Calculated properties

Calculations on NaYSe2 (space group #166) (temperature: 300, mass of: Y, mass: 150.4) with Boltzmann equation in r2SCAN, with Y's mass set to 150.4 yield an average lattice thermal conductivity at 300 K (BTE, r2SCAN) with the atomic mass of one element changed of 3.57 W/m·K, a r2SCAN Boltzmann-transport lattice thermal conductivity κl along the best-conducting direction at 300 K after mass substitution on one element of 4.65 W/m·K, a smallest principal component of the lattice thermal conductivity tensor at 300 K from the Boltzmann transport equation with r²SCAN and a modified mass for one element of 1.41 W/m·K, a κL,max/κL,min at 300 K (r²SCAN, BTE, mass of one element modified) of 3.30, a κ_lat (avg., isotopically pure, 300 K, r2SCAN-BTE, mass of one element modified) of 3.61 W/m·K and an average frequency-normalised phonon broadening at 300 K from Boltzmann transport in r2SCAN with a modified mass for one element of 1.80 %.